DFT results

formula; space group; system; experiment; theory; remark; result
Ga4Te2SeS; R3m; -; -; HSE06+D3(BJ); -; calculated energy gap 1.2 eV
tetragonal Cu4MoTi5; P4/mmm; -; -; DFT (PBEsol); without LO-TO splitting; highest Γ-point phonon frequency 278 1/cm
Sr2CrTaO6; Fm-3m; spins alternating (111) planes; -; DFT (PBEsol); -; "largest local magnetic moment (spin contribution) 2.576 Bohr magnetons; energy difference ΔE relative to the ferromagnetically initialised solution -64.62 meV per Cr atom"
ScAgCr2O8; I-4m2; at 12 GPa; -; hybrid DFT (HSE06); -; "calculated smallest direct gap 1.443 eV; hole effective mass (harmonic mean over directions) 1.760 m₀"
Cs3Rb3Bi2; P3m1; -1.6% biaxial strain in the (0001) plane; -; DFT (PBEsol); -; average volume per atom 51 Å³ per atom
cubic GaMn3; Fm-3m; external pressure of 1.5 GPa; GaMn3 (cubic D0_3, Fm-3m): saturation moment per atom 0.133 μB (film, 300 K, on V-buffered MgO, possible atomic disorder); DFT (r2SCAN); doubtful: the cell isn't fully relaxed; magnetic moment 0.5 μB/atom
trigonal C3Nb2Ta4; P3m1; -; -; r2SCAN+rVV10; -; average DOS within approximately ±0.2 eV of the Fermi level 0.239 states/eV per atom
Ti3Ir4; I4/mmm; -; -; PET-OMat-S (machine-learned potential); -; "C11 184.9 GPa; C12 196.3 GPa; C13 186.3 GPa; C33 243.2 GPa; C44 49.68 GPa"